Ag diffusion along the (10-12)[1-210] symmetric tilt grain boundary in hcp Ru by DFT-PBEsol (remark: the same calculation in r2SCAN missed its lab check) => migration barrier of the Ag_Ru–V_Ru complex in the [12̄10] direction 2.79 eV, migration barrier of the Ag_Ru–V_Ru complex in the [101̄1̄] direction 3.52 eV